With r²SCAN, we obtain for a Bi-on-Al substitution in rhombohedral LaAlO₃ (total spin moment of 0 μB in the +2 charge state and 1 μB in the +1 charge state) (remark: one charge is never the lowest (negative U); such values missed their lab check) an E_rel (q = +2, from the q = +1 geometry) of 1.17 eV, a S (q = +2, from the q = +1 geometry) of 18, an effective mode energy in charge state +2, one-dimensional +2/+1 configuration coordinate of 59 meV, an E_rel (q = +1, from the q = +2 geometry) of 1.32 eV, a S (q = +1, from the q = +2 geometry) of 21 and an effective mode energy in charge state +1, one-dimensional +2/+1 configuration coordinate of 59 meV.

With r²SCAN, we obtain for substitutional phosphorus on the aluminum site (PAl) in wurtzite AlN (spin state with total moment 0 μB for defect charge +2 and 1 μB for defect charge +1) (remark: one charge is never the lowest (negative U); from an extrapolated curve; such values missed their lab check) an E_rel (q = +1, from the q = +2 geometry) of 1.56 eV and a S (q = +1, from the q = +2 geometry) of 25.

Calculations on the phosphorus-phosphorus pair (PSi–PSi) in beta-Si3N4 (net spin moment: 1 μB for charge +1, 0 μB for charge 0, metastable defect configuration for charge 0) with r²SCAN (remark: one charge is never the lowest (negative U); such values missed their lab check) yield an E_rel (q = +1, from the q = 0 geometry) of 1.43 eV, a S (q = +1, from the q = 0 geometry) of 32, an effective mode energy in charge state +1, one-dimensional +1/0 configuration coordinate of 40 meV, an E_rel (q = 0, from the q = +1 geometry) of 1.36 eV, a S (q = 0, from the q = +1 geometry) of 30 and an effective mode energy in charge state 0, one-dimensional +1/0 configuration coordinate of 40 meV.

With HISS, we obtain for Y on Zr's site next to a vacancy of O in HfZrO4 [Pc] (on the O site with 1 Hf + 2 Zr neighbours at a mean 2.11 Å, net spin 1 μB at charge +2 and 0 μB at charge +1) (remark: from an extrapolated curve; such values missed their lab check) an E_rel (q = +2, from the q = +1 geometry) of 1.35 eV and a S (q = +2, from the q = +1 geometry) of 41.

Calculations on the indium-vacancy pair (InZn–VZn) in wurtzite ZnO (spin state with total moment 2 μB for defect charge +1 and 1 μB for defect charge 0) with HISS (remark: such values missed their lab check) yield an E_rel (q = +1, from the q = 0 geometry) of 0.92 eV, a S (q = +1, from the q = 0 geometry) of 29, an effective mode energy in charge state +1, one-dimensional +1/0 configuration coordinate of 27 meV, an E_rel (q = 0, from the q = +1 geometry) of 1.08 eV, a S (q = 0, from the q = +1 geometry) of 29 and an effective mode energy in charge state 0, one-dimensional +1/0 configuration coordinate of 33 meV.

With r²SCAN, we obtain for the carbon-cobalt pair (C_Si–Co_i) in diamond cubic Si [Fd-3m] (spin state with total moment 2 μB for defect charge +1 and 1 μB for defect charge 0) (remark: the pair isn't bound at some charges; one charge would lose its carrier to a band; from an extrapolated curve; such values missed their lab check) an E_rel (q = +1, from the q = 0 geometry) of 0.16 eV and a S (q = +1, from the q = 0 geometry) of 8.2.

With HISS, we obtain for C on O's site next to Si on Hf's site in monoclinic HfO2 [P21/c] (on the O site with 4 Hf neighbours at a mean 2.20 Å, net spin 0 μB at charge +2 and 1 μB at charge +1, in a metastable form at charge +2) (remark: it has rearranged away from the named sites; one charge is never the lowest (negative U); such values missed their lab check) an E_rel (q = +2, from the q = +1 geometry) of 1.36 eV, a S (q = +2, from the q = +1 geometry) of 34, an effective mode energy in charge state +2, one-dimensional +2/+1 configuration coordinate of 35 meV, an E_rel (q = +1, from the q = +2 geometry) of 1.34 eV, a S (q = +1, from the q = +2 geometry) of 35 and an effective mode energy in charge state +1, one-dimensional +2/+1 configuration coordinate of 33 meV.

Calculations on substitutional iron on the titanium site (FeTi) in rutile TiO2 (spin state with total moment 5 μB for defect charge -1 and 4 μB for defect charge -2) with DD-r2SCAN (remark: depends on the cell's size; such values missed their lab check) yield an E_rel (q = -1, from the q = -2 geometry) of 0.83 eV, a S (q = -1, from the q = -2 geometry) of 20, an effective mode energy in charge state -1, one-dimensional -1/-2 configuration coordinate of 33 meV and an effective mode energy in charge state -2, one-dimensional -1/-2 configuration coordinate of 30 meV.

Calculations on substitutional vanadium on the gallium site in β-Ga2O3 [C2/m] (Ga site, CN = 6 (O), d_avg = 2.00 Å, M = 1 μB (q = +1), 2 μB (q = 0)) with DD-r2SCAN (remark: such values missed their lab check) yield an E_rel (q = +1, from the q = 0 geometry) of 1.06 eV, a S (q = +1, from the q = 0 geometry) of 17, an effective mode energy in charge state +1, one-dimensional +1/0 configuration coordinate of 58 meV, an E_rel (q = 0, from the q = +1 geometry) of 1.09 eV, a S (q = 0, from the q = +1 geometry) of 18 and an effective mode energy in charge state 0, one-dimensional +1/0 configuration coordinate of 55 meV.

With r²SCAN, we obtain for substitutional silver on the zirconium site (AgZr) in monoclinic ZrO2 [P21/c] (net spin moment: 1 μB for charge +2, 0 μB for charge +1, metastable defect configuration for charge +1) (remark: the same atoms are lower as another defect; one charge would lose its carrier to a band; from an extrapolated curve; such values missed their lab check) an E_rel (q = +2, from the q = +1 geometry) of 0.67 eV and a S (q = +2, from the q = +1 geometry) of 18.

Calculations on the carbon-fluorine pair (CSi–FO) in α-quartz SiO2 (net spin moment: 0 μB for charge +1, 1 μB for charge 0, metastable defect configuration for charge +1) with DD-r2SCAN (remark: it has rearranged away from the named sites; such values missed their lab check) yield an E_rel (q = +1, from the q = 0 geometry) of 2.77 eV, a S (q = +1, from the q = 0 geometry) of 45, an effective mode energy in charge state +1, one-dimensional +1/0 configuration coordinate of 58 meV, an E_rel (q = 0, from the q = +1 geometry) of 2.18 eV, a S (q = 0, from the q = +1 geometry) of 31 and an effective mode energy in charge state 0, one-dimensional +1/0 configuration coordinate of 65 meV.

With HSE06, we obtain for Bi on In's site in zinc-blende InP [F-43m] (net spin 1 μB at charge +1 and 0 μB at charge 0) (remark: such values missed their lab check) an E_rel (q = +1, from the q = 0 geometry) of 0.15 eV, a S (q = +1, from the q = 0 geometry) of 6.2, an effective mode energy in charge state +1, one-dimensional +1/0 configuration coordinate of 22 meV, an E_rel (q = 0, from the q = +1 geometry) of 0.16 eV, a S (q = 0, from the q = +1 geometry) of 6.4 and an effective mode energy in charge state 0, one-dimensional +1/0 configuration coordinate of 22 meV.